[r2SCAN+rVV10] clean Cu(111), reaction Ru(chd)(CO)3 → Ru(chd)(CO)2* + CO* (Ru(chd)(CO)3 = tricarbonyl(1,3-cyclohexadiene)ruthenium) at a full inhibitor layer of pyridine (bound by pyridine → C5H4N* + ½ H2; 4.7 per nm²), less one molecule per cell,, in-plane cell area 1.48 nm² (remark: an unconfirmed saddle; the inhibitors move aside, over an unknown barrier): reacting Ru-C distance at the transition state = 3.01 Å, reacting Ru-Cu distance at the transition state = 2.75 Å, reacting C-Cu distance at the transition state = 1.85 Å